Calculated properties

* orthorhombic Au₃Ag₂Cu₂ [Cmmm, #65]: r²SCAN (ρλ)_max (worst transport axis) 12.3 ×10⁻¹⁶ Ω m²
* monoclinic WNaF₆ [C2/m, #12]: r²SCAN+U energy above the ground-state hull 0.0 meV per atom, theoretical density 3.95 g cm⁻³
* orthorhombic IrRh₆Cr₅ [Immm, #71]: r²SCAN cell volume per atom 14 Å³ per atom
* orthorhombic VBa₂O₄ [Pnma, #62]: r²SCAN+U 5p-projected electron count per Ba site in the occupied bands 5.9, DOS-weighted average of E − E_VBM over occupied Ba 5p states -13.39 eV, 3d-projected electron count per V site in the occupied bands 3.1, DOS-weighted average of E − E_VBM over occupied V 3d states -4.44 eV, 2p-projected electron count per O site in the occupied bands 5.0, DOS-weighted average of E − E_VBM over occupied O 2p states -4.42 eV
* Tl3PbI5 [P212121]: HSE06 calculated bandgap energy 3.2 eV
* rhombohedral AgSr₂N [R3̄m, #166]: r²SCAN+rVV10 4d-projected electron count per Ag site in the occupied bands 9.9, DOS-weighted average of E − E_VBM over occupied Ag 4d states -4.22 eV, 2p-projected electron count per N site in the occupied bands 4.8, DOS-weighted average of E − E_VBM over occupied N 2p states -0.83 eV
* monoclinic VSrK₂B₅O₁₂ [P2₁, #4]: r²SCAN hole effective mass along the b axis 22 m_e, m_h* along [101] 22 m_e
* tetragonal Al₄Cr₂Hf [I4/mmm, #139]: r²SCAN zz component of the Hf electric-field-gradient tensor in its principal axis system 3.39 ×10²¹ V/m², asymmetry parameter η of the Hf EFG tensor 0.00, modulus of the hafnium nuclear quadrupole coupling e²Qq/h 276 MHz, max. NQR freq. (Hf) 59.2 MHz, zz component of the Cr electric-field-gradient tensor in its principal axis system -3.03 ×10²¹ V/m², asymmetry parameter η of the Cr EFG tensor 0.00